Simulation summary

Cu2CaSnSe4 (I-42m, tetragonal) by PBEsol -> mean atomic volume 25.3 Å^3/atom
Pb8S2Se3Te3 (Pmm2) by PBE -> a 4.451 Å, unit-cell parameter b 8.902 Å, c-axis length 12.92 Å, theoretical density 7.594 g/cm^3, average nearest-neighbor distance ⟨d_NN⟩ 2.979 Å, shortest center-to-vertex distance in the Te coordination polyhedron 3.098 Å